## AlB2-type uranium disilicide(11$\bar{2}$0) slab, slab thickness = 10.0 Å
mTASK results
magnetic moment: 0.92 μB/atom

## SrNi2ZnF8 (space group Cmmm), (100) surface, 10.2 Å film
WC results
magnetic moment: 0.33 μB/atom

## Sc$_{5}$FeZn$_{4}$(110) slab (space group P4/mmm), slab thickness = 9.1 Å
HSE12 results
magnetic moment: 0.01 μB/atom

## MnSi$_{2}$ (manganese disilicide), (001)-cut slab, around 15 angstroms thick, outermost silicon swapped out for gold
DFT-LDA results
magnetic moment: 0.35 μB/atom